First-principles data

Crystal, Space group, Functional, Result
trirutile-type LiFe2F6, -, r²SCAN+U, mean Bader basin volume (Li) 2.9 Å³; mean Bader basin volume (Fe) 8.2 Å³; mean Bader basin volume (F) 13.3 Å³
ZnAlSb2, "I-42d, tetragonal", r²SCAN+rVV10, nearest neighbours (Zn–Sb) 2.62 Å; nearest neighbours (Al–Sb) 2.66 Å
RhHf2N2, "I4/mmm, tetragonal", r2SCAN, elastic constant (C11) 471 GPa; elastic constant (C12) 198 GPa; elastic constant (C13) 137 GPa; elastic constant (C33) 541 GPa; elastic constant (C44) 116 GPa; elastic constant (C66) 213 GPa
AgSeF6, "Fm-3m, cubic", r2SCAN, field gradient Vzz (Ag) 0.00 ×10²¹ V/m²; field gradient Vzz (Se) 0.00 ×10²¹ V/m²; field gradient Vzz (F) 22.1 ×10²¹ V/m²; field gradient's asymmetry (F) 0.00